First-principles data

Calculations on CuMoO₄-III (-4.5% (010) biaxial strain, out-of-plane dimension fixed) with PET-OMat-S (machine-learned potential) (remark: not the ground state) yield a lowest optical phonon frequency at Γ (imaginary shown as negative) of 102.0 cm-1. Calculations on CsS (#187) with r²SCAN yield a lowest optical phonon frequency at Γ (imaginary shown as negative) of 52.44 cm-1, a mean κ_lat (T = 300 K) of 0.495 W/m-K, an in-plane (⊥ c) lattice thermal conductivity at 300 K of 0.552 W/m-K, a κ_L,c(300 K) of 0.380 W/m-K and an average lattice thermal conductivity of the isotopically pure crystal at 300 K of 0.493 W/m-K. Calculations on alpha-BaHfP₂O₈ (-1.5% [001] uniaxial strain) with PBEsol yield a lowest optical phonon frequency at Γ (imaginary shown as negative) of 31.30 cm-1, an average electronic part of the relative permittivity of 3.049 and a direction-averaged n(0) of 1.746. With CHGNet 0.3.0 (machine-learned potential), we obtain for YNbO4 (P2/c) (-2.4% uniaxial strain along [100]) a lowest optical phonon frequency at Γ (imaginary shown as negative) of 110.7 cm-1. With r2SCAN+rVV10, we obtain for Hf₂SnPtTe₈ (#156) a lowest optical phonon frequency at Γ (imaginary shown as negative) of 13.70 cm-1. With PBEsol, we obtain for CuAlTe2 (I-42d) (+1.5% biaxial strain in the (100) plane) a lowest optical phonon frequency at Γ (imaginary shown as negative) of 58.49 cm-1. With HSE06, we obtain for CsNa₂RhCl₆ (#148) (6 GPa) a lowest optical phonon frequency at Γ (imaginary shown as negative) of 58.57 cm-1. Calculations on rhombohedral Ca₃SiO₅ (#160) (-0.5% [0001] uniaxial strain) with PBEsol yield a lowest optical phonon frequency at Γ (imaginary shown as negative) of 69.54 cm-1, an average electronic part of the relative permittivity of 3.281, a direction-averaged n(0) of 1.811 and a linear birefringence (e-ray index minus o-ray index) of 0.002. As measured, unstrained Ca3SiO5 (hatrurite, R3m) has a refractive index of 1.718 (at 589 nm, along c) and a size of the birefringence of 0.006 (at 589 nm, approximate value, natural mineral).